{"formula": "AgSb2", "sg": "P21/c", "xc": "PBE+D3(BJ)", "theoretical band gap [eV]": 0.3}
{"formula": "RhCo3Ni4Al8", "sg": "P4/mmm", "case": "+0.75% shear strain between [110] and [001]", "xc": "PBEsol", "theoretical band gap [eV]": 0.0}
{"formula": "Pb2InVO6", "sg": "P4/mmm", "xc": "r²SCAN", "theoretical band gap [eV]": 0.0}
{"formula": "ZnSn2GeO4", "sg": "Cm, no. 8", "case": "(100) plane strained biaxially by +1.2%", "xc": "PBE", "theoretical band gap [eV]": 1.3}